Simulation summary

Q: What does rev-vdW-DF2 give for Al in place of one Ti atom 1.3 Å below the Si-terminated C49-TiSi2(021) surface (axes a < c < b, Al relaxes off the site) (remark: this method missed its lab check on pure metals; the real surface would probably be partly covered by its own adatoms)?
A: The E$_{sub}$ (Al replacing Ti, solid Al and Ti as references) is 2.20 eV.